Calculated properties

- ThIrBi (110) surface in F4̄3m, 9.6 Å film: DFT-HSE06 calculated E_gap 0.45 eV
- Ti3AgTe6 in R-3, (10-10) surface, 7.6 Å film: DFT-HSE06 calculated E_gap 0.00 eV